compound	space group	functional	result
C₄H₆NO₅Rh	P2₁/c, No. 14	r2SCAN+rVV10	2p orbital population per C atom (occupied states) 2.5; occupied C 2p band centre relative to the VBM -5.98 eV; 2p orbital population per O atom (occupied states) 4.5; occupied O 2p band centre relative to the VBM -5.42 eV
La₃Co₂(CN)₂N	I4/mmm, No. 139	r2SCAN	2p orbital population per C atom (occupied states) 2.9; normalized first moment of the occupied C 2p projected density of states about EF -5.50 eV; 2p orbital population per N atom (occupied states) 3.8; normalized first moment of the occupied N 2p projected density of states about EF -3.70 eV
Ba₂NiPt₃Sn₄	P4̄m2, No. 115	r2SCAN	5p orbital population per Ba atom (occupied states) 6.0; normalized first moment of the occupied Ba 5p projected density of states about EF -13.37 eV; 3d orbital population per Ni atom (occupied states) 9.0; normalized first moment of the occupied Ni 3d projected density of states about EF -1.42 eV; 5d orbital population per Pt atom (occupied states) 9.1; normalized first moment of the occupied Pt 5d projected density of states about EF -3.32 eV
CsSrAsS₄	P2₁/m, No. 11	r2SCAN+rVV10	5p orbital population per Cs atom (occupied states) 6.0; occupied Cs 5p band centre relative to the VBM -7.25 eV; 4s orbital population per As atom (occupied states) 1.4; occupied As 4s band centre relative to the VBM -12.67 eV; 4p orbital population per As atom (occupied states) 2.8; 3p orbital population per S atom (occupied states) 4.9